DFT results

## H/GaN(0001), with the reaction site excluded from the H coverage, reaction SiH3* + H* → SiH4(g) (recombinative desorption) at two neighbouring top atoms (Ga-SiH3 and Ga-H), fractional H surface coverage 0.75, slab supercell with 1.05 nm² surface area per side
r2SCAN+rVV10 results
remark: the saddle covers only a later part of the step; the surface rearranged as it relaxed
transition-state interatomic distance of the Si–H bond made in the reaction: 1.54 angstrom
TS bond length of the Ga–Si bond that is cleaved: 3.14 angstrom
TS bond length of the Ga–H bond that is cleaved: 2.16 angstrom
lower bound on ν‡ (imaginary mode, absolute value): 231 1/cm